Calculated properties

## YSc2In2N5 (space group P-1)
DFT-LDA results
remark: doubtful: it includes the strain energy of another functional's geometry
enthalpy of formation: -1.3 eV/atom

## magnesium cadmium zinc telluride MgCd₄ZnTe₆ (space group Cm, monoclinic)
DFT-LDA results
mh* (harmonic average over directions): 0.171 m_e

## lonsdaleite (carbon), (0001)-plane biaxial strain: +1.6%, cell clamped out of plane
SevenNet-0 (machine-learned potential) results
total energy per atom referenced to zero strain: 9.459 meV per atom
average in-plane stress (tensile positive): 16.13 GPa

## Si3C2Ge (space group Imm2), +0.8% uniaxial strain along [100]
LAK results
N(E) within ~0.2 eV of EF: 0.122 states/eV per atom

## Zr3HfO8 (space group Amm2), -1% uniaxial strain along [100]
DFT (PBE) results
theoretical band-gap energy: 4.1 eV

## wurtzite magnesium oxide (space group P6₃mc, hexagonal), +0.8% uniaxial deformation along [0001]
DFT (PBEsol) results
theoretical minimum direct band gap: 3.386 eV
experiment: unstrained MgO (NaCl type, Fm-3m): band gap = 8.0 eV

## LuNi2Si2 (space group I4/mmm)
PET-MAD-S 1.6 (machine-learned potential) results
volume per atom: 14 Å3/atom

## Ti2SnMoS8 (space group C2/m), +5.4% shear strain between [010] and [100]
PET-MAD-S 1.6 (machine-learned potential) results
total energy per atom referenced to zero strain: 6.704 meV per atom
shear stress τ: 1.913 GPa